clean TiN (100) facet, TiCl4 adsorbed on a full inhibitor layer of butanethiol (bound by BuSH → C4H9S* + ½ H2; 5.6 per nm²), less one molecule per cell,, 1.78 nm² cell
functional: transition-state theory on rev-vdW-DF2//r2SCAN+rVV10
remark: not checked against measurements; its electronic state is in doubt; the reference layer relaxed to a lower form; with estimated vibrations
log10 of the first-order rate constant for molecular desorption in s⁻¹ at 150 °C: 12.7

low-density non-crystalline InGaZnO<sub>4</sub> (mass density 4.75 g/cm³), O atom (bonded to 2 In and 1 Ga at 1.82 to 2.13 Å), defect-free, quenched sample 2
functional: r2SCAN
remark: such values missed their lab check; a learned potential made the glass
¹⁷O C_Q: 4.55 MHz
η<sub>Q</sub>: 0.63

loss of one I atom from adsorbed AlHI to the Mo(110) surface, leaving AlH* and I*
functional: harmonic transition-state theory on RPBE//rev-vdW-DF2
log10 of the site-normalized backward rate constant in s⁻¹ at unit coverages, 300 °C: 8.8

NH<sub>2</sub>* → NH* + H* on Ru(0001) at a NH precoverage of 9.8 nm⁻², 1.02 nm² cell
functional: harmonic transition-state theory on r2SCAN+rVV10//rev-vdW-DF2
remark: the same calculation in rev-vdW-DF2 missed its lab check on clean surfaces' barriers; the layer rearranges into a higher form than its reference, and a lower one may exist; the barrier may be too high, as the path starts above the reactants' lowest state
base-10 logarithm of the forward reaction rate constant in s⁻¹ at 200 °C: 2.4
base-10 logarithm of the forward reaction rate constant in s⁻¹ at 300 °C: 4.3
base-10 logarithm of the forward reaction rate constant in s⁻¹ at 400 °C: 5.6

α-cristobalite SiO<sub>2</sub>(101) with a surface NH<sub>2</sub> density of 4.9 nm⁻², band of the N-H stretch of NH2 bonded to Hf and Si (the lower in wavenumber of 2 such; one mode per cell) at the reacting site after the step N-H* + HfCl4 → N-HfCl3* + HCl, 1.6 nm² cell
functional: r2SCAN+rVV10
remark: such values missed their lab check in r2SCAN+rVV10; one of several forms of this termination; the product may have lower forms
ν̃_harm: 3381 1/cm
anharmonicity-corrected wavenumber (Morse model): 3215 1/cm
harmonic wavenumber after deuteration (H → D): 2456 1/cm

wolfram (W) in Pm-3n, cubic, substitutional copper (Cu<sub>W</sub>), the lowest of the inequivalent sites
functional: RPBE on r2SCAN geometries
remark: not checked against measurements
E<sub>sol</sub>(Cu) vs. bulk Cu: 1.19 eV

gaseous MoCl3(NEt2), name: trichloro(diethylamido)molybdenum
functional: ωB97X-D3(BJ)
minimum Mo–Cl distance between central atom and ligand: 2.266 Å
longest Mo–Cl distance from the central atom to a ligand: 2.277 Å
R_Mo–N: 1.864 Å
smallest ∠(Cl–Mo–Cl): 99 degrees
largest angle subtended at Mo by two Cl atoms: 125 degrees
smallest chlorine–molybdenum–nitrogen angle: 101 degrees

pyridine adsorbed on fluorinated monoclinic HfO2(-111), with 18.3 F per nm², coverage 0.76 per nm², intact
functional: r2SCAN+rVV10
remark: the surface is metastable, as it has a lower form; a bond of the surface opens
net Bader charge of the adsorbate: 0.16 e
change in vacuum level on adsorption: -1.02 eV

hydroxylated α-Al2O3(0001), with 15.3 bridging OH per nm², F atom (in HF, which has no bond to the surface; bonded to H; accepting 2 H bonds from O, donating an H bond to O) of reacted F2 (split into F (on O) and HF (with H from the slab, with no bond to the surface)), coverage 0.73 per nm²
functional: r2SCAN ΔSCF on r2SCAN+rVV10 geometries
remark: its lab check passed, but had no case like this; other products may be lower
E<sub>B</sub>(F 1s) (adsorbate-free surface E<sub>vac</sub> = 0, calibrated to one experimental line): 689.73 eV

amorphous InGaZnO_x (In/Ga/Zn molar ratio 1/4/1), Ga atom (neighbours O at 1.91, 1.92, 1.94, 1.99, 2.11 and 2.26 Å; nearest metal Ga at 3.08 Å; 4.85 Å from the defect) at an O vacancy (charge +1; the missing O was bonded to 1 In, 2 Ga and 1 Zn; nearest metals Ga at 1.7 Å, Zn at 2.0 Å, Ga at 2.3 Å, In at 2.4 Å and Ga at 3.5 Å)
functional: r2SCAN
remark: not checked against measurements; a learned potential made the glass; this method's Ga and In couplings were 30 to 70% too small in two measured radicals; the isotropic part lacks core polarization; this form is never the stable one in HSE06
⁶⁹Ga isotropic hyperfine coupling constant: 41.5 MHz
smallest-magnitude principal value of the ⁶⁹Ga hyperfine tensor: 40.0 MHz
⁶⁹Ga hyperfine principal value (intermediate in magnitude): 40.3 MHz
⁶⁹Ga hyperfine tensor eigenvalue of greatest magnitude: 44.4 MHz

unimolecular decomposition of InH<sub>3</sub>(NH<sub>3</sub>)(g) to InH<sub>2</sub>(NH<sub>3</sub>)(g) and H(g)
functional: PBE0-D3(BJ)//ωB97X-D3(BJ)
remark: not checked against measurements
0 K bond dissociation energy: 3.04 eV

Rh self-diffusion along the coincidence interface of Rh(111) with O-terminated α-quartz SiO2(0001), matched at 13:4 surface cells, rotated by 13.9°, SiO2 strained by -1.5% and -1.5%
functional: PBEsol
remark: the same calculation in r2SCAN missed its lab check; an idealized interface
V_Rh formation energy: 0.45 eV

Co(CH<sub>2</sub>CHCH)* ⟶ Co* + CH<sub>2</sub>CHCH* dissociation on the Si-terminated (111) facet of CoSi<sub>2</sub>
functional: rev-vdW-DF2
remark: this method missed its lab check; the barrier may be too low, as DFT didn't follow the whole path
intrinsic activation energy of the surface step, from the adsorbed reactant: 0.71 eV

4H-SiC(0001) slab with one H adsorbed on every first-layer Si atom, band of the symmetric Mo-O stretch of O bonded to Mo (one mode per cell) at the reacting site after the step Si-H* + MoO2Cl2 → Si-MoO2Cl* + HCl, 1.0 nm² cell
functional: PBEsol
remark: the product may have lower forms
ν̃_harm: 1012 1/cm

Si in Fd-3m, ordered alloy with Sb on 1 of 16 Si sites, neutral Si15Sb cell of symmetry F-43m, in tension along [111], other stresses relaxed
functional: r2SCAN
tensile Cauchy stress σ at a strain of 15%: 16.5 GPa
tensile Cauchy stress σ at a strain of 16.2%: 16.6 GPa
tensile Cauchy stress σ at a strain of 17.5%: 16.5 GPa
tensile Cauchy stress σ at a strain of 20%: 16.1 GPa

O-site vacancy in 2:1 Ga:Zn amorphous oxide (cation atomic ratio), mean over O sites bonded to 2 Ga + 1 Zn
functional: r2SCAN
remark: a learned potential made the glass; not checked against measurements
energy relative to the average O site, charge +2: 0.07 eV

red copper oxide (Cu<sub>2</sub>O) in Pn-3m, cubic, hydrogen–hydrogen complex (H<sub>i</sub>–H<sub>i</sub>), in its lowest form at each charge
functional: HSEsol
remark: not checked against measurements
relaxation volume at charge +1, Fermi level at the top of the valence band: 13.9 Å³
relaxation volume for q = +1, E<sub>F</sub> at the CBM: 17.6 Å³

Pca21-phase HfO<sub>2</sub> with Ce on 6.25% of cation sites, the Ce dopants taking adjacent cation planes normal to the polar phase's c axis in succession, stress-free, Hf30Ce2O64 cell
functional: r2SCAN+rVV10
mass density ρ: 10.281 g cm⁻³
effective polar phonon frequency ω<sub>eff</sub>: 302 1/cm

extra Mo atom in hydrogenated amorphous silicon carbide (SiC:H) with 42% H, Fermi level at mid-gap
functional: r2SCAN
remark: not checked against measurements; the glass is a bond-switching model; no lower charge was tried
minimum-energy charge state q: 0.00 e

wurtzite AlN with 33.3% Lu on the cation sublattice, (0001) film at 0% biaxial strain, one quasi-random Al32Lu16N48 cell, lowest unconstrained path found for polarization reversal in 48 formula units
functional: r2SCAN
remark: not checked against measurements
activation barrier for ferroelectric switching: 44.8 meV per formula unit

the gas-phase oxidative addition Ru(dmbd)(CO)2 + Si2H6 → Ru(SiH3)2(dmbd)(CO)2, dmbd: 2,3-dimethylbutadiene
functional: ωB97M-V//ωB97X-D3(BJ)
Eckart tunneling correction factor for the highest transition state at 100 °C: 1
Eckart tunneling correction factor for the highest transition state at 200 °C: 1
Eckart tunneling correction factor for the highest transition state at 300 °C: 1
Eckart tunneling correction factor for the highest transition state at 400 °C: 1

isolated Rb⁰–Xe⁰ atom pair, lowest electronic state found, relative to the separate atoms
functional: scalar-relativistic ωB97M-V
remark: not checked against measurements
V(r = 0.3 Å): 11563.6 eV
V(r = 0.35 Å): 7910.0 eV
V(r = 0.4 Å): 5440.0 eV
V(r = 0.45 Å): 3874.4 eV
V(r = 0.5 Å): 2865.5 eV
V(r = 0.6 Å): 1677.2 eV

bare Co(0001) surface, reaction Ru(EtCp)2 → C14H17Ru* + H* (by C-H scission; Ru(EtCp)2 = bis(ethylcyclopentadienyl)ruthenium) at a full inhibitor layer of butanethiol (bound by BuSH → C4H9S* + ½ H2; 6.1 per nm²), less one molecule per cell,, 1.47 nm² cell, gas at 10 Pa
functional: transition-state theory on optB88-vdW//r2SCAN+rVV10
remark: not checked against measurements; an unconfirmed saddle; with estimated vibrations
Arrhenius parameter E<sub>a</sub> for the rate constant from the adsorbed state at 250 °C: 1.42 eV
common logarithm of the forward reaction rate coefficient (per second, from the adsorbed state) at 250 °C: -0.6
base-10 logarithm of the reverse rate coefficient in s⁻¹ at 250 °C: 9.6
log10 of the fraction of impinging molecules that react at 250 °C: -12.7

the gas-phase reaction MoCp(CO)2(NO) → Mo(CO)2(NO) + Cp
functional: a collision-limit estimate on ωB97M(2)//PBE0-D3(BJ) with Lindemann falloff
remark: not checked against measurements; far from the other functionals
log10 of the upper-bound first-order rate constant (s⁻¹) at 300 °C under 100 Pa of N<sub>2</sub>: -28.1

aqueous cleavage of the B-O bond of [B(OH)3-OSiH3]⁻ (a cluster model of borosilicate glass) by water (helped by H3PO4), 3 further explicit waters, etchant at 1 mol/L, dissociative path
functional: PBE0-D3(BJ)/SMD//B3LYP-D4
remark: this method missed its lab check; the change with temperature is unreliable
log₁₀(k<sub>TST</sub>/s⁻¹) per bond (80 °C, [etchant] = 1 M): 5.7
log₁₀(k<sub>TST</sub>/s⁻¹) per bond (160 °C, [etchant] = 1 M): 6.9

Au<sub>3</sub>Cd in Pm-3m, cubic, averaged over orientations, single crystal with fully diffuse surfaces
functional: r2SCAN + a Boltzmann size-effect model
remark: not checked against measurements; its bulk resistivity comes from a calculation that missed its lab check
thin-film resistivity at 295 K and 5 nm thickness: 14.3 μΩ cm
thin-film resistivity at 295 K and 10 nm thickness: 10.4 μΩ cm
thin-film resistivity at 295 K and 20 nm thickness: 8.29 μΩ cm
thin-film resistivity at 295 K and 50 nm thickness: 6.99 μΩ cm

dissociation of adsorbed MoF<sub>4</sub> into adsorbed MoF<sub>3</sub> and F on Mo/Si-terminated tetragonal MoSi<sub>2</sub>(110)
functional: harmonic transition-state theory on r2SCAN+rVV10//rev-vdW-DF2
remark: the same calculation in rev-vdW-DF2 missed its lab check on barriers
base-10 logarithm of the forward reaction rate constant in s⁻¹ at 200 °C: 5.1
base-10 logarithm of the forward reaction rate constant in s⁻¹ at 300 °C: 6.5
base-10 logarithm of the forward reaction rate constant in s⁻¹ at 400 °C: 7.4
log10 of the site-normalized backward rate constant in s⁻¹ at unit coverages, 300 °C: 5.8

amorphous oxide of In and Ga in the atomic ratio 1:1, O atom (neighbours Ga at 1.91 Å (which has 5 O), In at 2.10 Å (4 O), In at 2.22 Å (6 O), In at 2.31 Å (6 O); 3.32 Å from the defect) at an O vacancy (charge +1; the missing O was bonded to 1 In and 2 Ga; nearest metals Ga at 1.7 Å, In at 1.9 Å, Ga at 2.6 Å, Ga at 3.3 Å and In at 3.4 Å)
functional: r2SCAN
remark: not checked against measurements; a learned potential made the glass; this form is never the stable one in HSE06
isotropic ¹⁷O hyperfine constant a<sub>iso</sub>: -23.0 MHz
smallest-magnitude principal component of the oxygen-17 hyperfine interaction: -12.5 MHz
¹⁷O hyperfine principal value (intermediate in magnitude): -12.6 MHz
largest-magnitude principal value of the ¹⁷O hyperfine tensor: -43.8 MHz

the gas-phase dissociative ionization e⁻ + SiMeF3 → SiMeF2⁺ + F + 2 e⁻
functional: B2GP-PLYP-D3(BJ)//ωB97X-D3(BJ)
remark: not checked against measurements
thermochemical onset at 0 K: 14.63 eV

gas-phase reaction WOCl4(NH2Me) → WOCl4 + MeNH2
functional: a collision-limit estimate on ωB97M-V//PBE0-D3(BJ)
remark: not checked against measurements
log10 of an upper bound on the high-pressure rate constant in s⁻¹ at 200 °C: 6.4
log10 of an upper bound on the high-pressure rate constant in s⁻¹ at 300 °C: 8.4
log10 of an upper bound on the high-pressure rate constant in s⁻¹ at 400 °C: 9.8

gas-phase reaction CH2F2 → CHF2 + H
functional: a collision-limit estimate on ωB97M-V//PBE0-D3(BJ) with Lindemann falloff
remark: not checked against measurements
log10 of the upper-bound first-order rate constant (s⁻¹) at 300 °C under 100 Pa of N<sub>2</sub>: -24.6

Sc<sub>4</sub>Ir<sub>7</sub>Si<sub>6</sub> in Im-3m, cubic, r2SCAN structure
functional: PBEsol
v<sub>F</sub> (Fermi-surface average): 3.30 ×10⁵ m/s